First-principles data

## HfSnGeSiO₈ (space group I4̄), (1+1) SL
MACE-MPA-0 (machine-learned potential) results
mean atomic volume: 10.4 A^3/atom

## SnPbSeTe (space group P2₁/m), (2+2) SL
PET-OMAD-S (machine-learned potential) results
mean atomic volume: 29.7 A^3/atom

## HfSnCl8 (space group P-1), 2 + 2 superlattice
r2SCAN+D3(BJ) results
mean atomic volume: 26.8 A^3/atom

## Cd₂SeSO₈ (space group C2/m), (2+2) SL
MACE-MPA-0 (machine-learned potential) results
mean atomic volume: 14.6 A^3/atom

## Zr₂CSe MAX phase (space group P6₃/mmc)
r2SCAN meta-GGA results
mean atomic volume: 16.5 A^3/atom

## ordered Mg₀.₅Zn₀.₅Sn₀.₅Si₀.₅O₃ (space group R3), (1+1) SL
GGA-PBEsol results
mean atomic volume: 9.9 A^3/atom

## In2AlGaN4 (space group I-4), 3 + 3 superlattice
PET-OMat-S (machine-learned potential) results
mean atomic volume: 13.4 A^3/atom

## Nb₄CNO₂ (space group R3̄m), (2+2) SL
GGA-PBEsol results
mean atomic volume: 11.1 A^3/atom